DFT results

With rev-vdW-DF2, we obtain for BaBi3Ca2 in Cmcm a magnetic moment per atom of 0.00 μ_B/atom.

With r2SCAN, we obtain for NbMo4Ge10 in I4/mmm a magnetic moment per atom of 0.00 μ_B/atom.

With LDA, we obtain for Pd7Zn3 in P4/mmm a magnetic moment per atom of 0.00 μ_B/atom.

With r2SCAN, we obtain for FePd3 in Pmmn a magnetic moment per atom of 1.06 μ_B/atom. As measured, FePd3 (Cu3Au type, Pm-3m) has a saturation moment per atom of 1.09 μB (0 K, ordered state).

Calculations on BaNi2P8 in I4/mmm with r2SCAN yield a magnetic moment per atom of 0.00 μ_B/atom.

With r2SCAN, we obtain for NO2Ti2 in C2/c a magnetic moment per atom of 0.00 μ_B/atom.

Calculations on CaI3Na in R-3 with r2SCAN yield a magnetic moment per atom of 0.00 μ_B/atom.

With r2SCAN+rVV10, we obtain for MgZnGe2As4 in I-4 a magnetic moment per atom of 0.00 μ_B/atom.

With r2SCAN, we obtain for sodalite-type ClGa3Ge3Na4O12 a magnetic moment per atom of 0.00 μ_B/atom.

Calculations on CoO3Pt in R-3 with r2SCAN+U yield a magnetic moment per atom of 0.00 μ_B/atom.

Calculations on BaLaMgO6Ta in C2/m with r2SCAN yield a magnetic moment per atom of 0.00 μ_B/atom.

With HSE06, we obtain for Al12Os3Ru in Pmm2 a magnetic moment per atom of 0.00 μ_B/atom.